Calculated properties

Gallium on the zirconium site paired with tantalum on the zirconium site in monoclinic zirconium oxide (space group P2₁/c, monoclinic) (charge +1, spin 1/2, about C1 symmetry, nucleus: O with 1 Ga at 2.15 Å and 2 Zr at 2.27 to 2.30 Å, with the most spin) was studied in r²SCAN on HSE06 geometries (remark: a lower, rearranged state exists), where its ¹⁷O NQCC equals -12.8 MHz and its net unpaired spin inside the atomic Voronoi polyhedron equals 0.803 electrons.
Within r²SCAN-D4/SMD//B3LYP-D4, the Sc-N hydrolysis step in acidic wet etching of ScN (modeled by the Sc(OH)₂(H₂O)-NHSc(OH)₂(H₂O) cluster) with aqueous H₃O⁺ (3 more waters included explicitly, 1 mol dm⁻³ etchant, proceeds by hydrolysis) (remark: this method missed its lab check; the change with temperature is unreliable; the metal has fewer neighbors than in many solids, so may react far more easily than its film; the metal may hold too few waters; ωB97M-V's barriers on metals are below measured ones; forms with a further bridge, which can be much lower, were left out) is found to have a log10 of the pseudo-first-order Eyring rate constant per bond in s⁻¹ at 80 °C and 1 mol/L etchant of 5.5 and a log10 of the pseudo-first-order Eyring rate constant per bond in s⁻¹ at 160 °C and 1 mol/L etchant of 6.7.